DFT results

RPBE//rev-vdW-DF2 gives the surface reaction SiCl4_ads → SiCl3_ads + Cl_ads on single-crystal Mo(111) (remark: it probably has a faster way to split; no saddle, as the path falls straight to the products; a reactant or product has no intact minimum; further bonds break past the saddle) an energy of the highest point on the proposed path relative to the gas-phase reactant of -1.43 eV.
r2SCAN+rVV10//rev-vdW-DF2 gives the surface step SiH3OC(CH3)(CHC(CH3)(O))* → SiH2OC(CH3)(CHC(CH3)(O))* + H* on the Ru(0001) surface (remark: the same calculation in rev-vdW-DF2 missed its lab check; it probably has a faster way to split; no saddle, as the path falls straight to the products; a reactant or product has no intact minimum) an energy of the highest point on the proposed path relative to the gas-phase reactant of -4.85 eV.